DFT results

[PBEsol+DMFT] Ti2TaN3 (Immm): theoretical energy band gap = 0.00 eV
[LDA] Na2AgTlBr2Cl4 (P1) (remark: doubtful): harmonic mean of the directional hole effective masses = 1.760 m0
[PBEsol] orthorhombic MoTi₃C₃N (Amm2): θ_D from elastic constants = 891.8 K
[HISS] Hg4MgS5 (R3m): theoretical energy band gap = 1.17 eV
[HSE06] orthorhombic Al₃GaN₂As₂ (Cmm2): mean density of states in a window of roughly ±0.2 eV centred on E_F = 0.082 states/eV per atom
[r2SCAN+SOC] rhombohedral Sc₄Au₃In intermetallic (R3̄m): enthalpy of formation = -0.82 eV/atom
[PBEsol] Li2Be2PSb (P4mm): electron band mass = 0.31 m0
[HSE06] cubic AlAsO₄ (F4̄3m): electron band mass = 0.51 m0
[r2SCAN+rVV10] TiWTaC3 (P3m1): average volume per atom = 10.5 Å^3/atom
[PET-OMat-S (machine-learned potential)] TlFeB2O6 (R-3) (remark: not the ground state): average volume per atom = 10.6 Å^3/atom
[r²SCAN] cubic vanadium germanide (VGe) (P2₁3): average volume per atom = 14.2 Å^3/atom
[vdW-DF] pseudocubic Si₃P₄ (P4̄3m), +0.75% biaxial strain parallel to (110): E_strained − E_unstrained = 1.034 meV per atom, mean in-plane stress (negative in compression) = 1.124 GPa